First-principles data

CaNiP2 (I-4m2) by r2SCAN → bare conduction-electron plasma energy E<sub>p</sub> 5.01 eV, minimum unscreened ħω_p over polarizations 4.50 eV, energy of the lowest-lying plasmon 4.28 eV, transparency bandwidth above the plasmon resonance 0.00 eV, plasmonic FOM (−Re ε/Im ε) at 633 nm 0.26, solar energy absorption of an opaque layer 48 %
NbZn<sub>4</sub> (Imma, no. 74) by r2SCAN → reflectivity for light of wavelength 450 nm 44 %, reflectivity for light of wavelength 550 nm 49 %, reflectivity for light of wavelength 633 nm 51 %, reflectivity for light of wavelength 650 nm 52 %
Rh<sub>5</sub>Ge<sub>7</sub> (I4mm, no. 107) by r2SCAN → interband imaginary permittivity ε″ at 3 eV 18, interband imaginary permittivity ε″ at 5 eV 12
Ti<sub>2</sub>Pt<sub>9</sub>Al (P4/mmm, no. 123) by r2SCAN → interband imaginary permittivity ε″ at 3 eV 28, interband imaginary permittivity ε″ at 5 eV 7.0
Rb<sub>2</sub>TcI<sub>6</sub> (Fm-3m, no. 225) by r2SCAN+rVV10 → DOS effective mass m<sub>d</sub>* of the conduction band 2.0 m₀, effective density of states at the conduction band edge at 300 K 6.8e+19 cm^-3, CB1–CB2 separation within the CBM spin channel 0.16 eV, hole effective mass 1.0 m₀, m*<sub>DOS</sub>,h 3.0 m₀, N<sub>V</sub> (300 K) 1.3e+20 cm^-3
C14H13BrF4N2O (P-1) by HSE06 → calculated electronic band gap 4.1 eV
Hf6CN5 (C2/m) by r2SCAN → formation energy from the elements -1.8 eV/atom
BiClF<sub>8</sub> (P-1, no. 2) by HSE06 → calculated electronic band gap 4.3 eV
PbPuF<sub>6</sub> (R-3m, no. 166) by r2SCAN+U → calculated electronic band gap 1.8 eV
Cs<sub>2</sub>LiSrCl<sub>5</sub> (Cmc2<sub>1</sub>, no. 36) by r2SCAN+rVV10 shifted to the HSE06 gap → refractive index in the long-wavelength limit 1.61, ion-clamped dielectric constant 2.60, real part of the complex refractive index at 589 nm 1.63, long-wavelength Δn 0.015, birefringence at 589 nm 0.015, Abbe coefficient 50
CaCuScTeS<sub>2</sub> (Cmcm, no. 63) by r2SCAN (remark: elastically unstable) → density 4.16 g cm⁻³
Rb2Be3S4 (Ibam) by r2SCAN → energy separation between the two highest valence bands 0.00 eV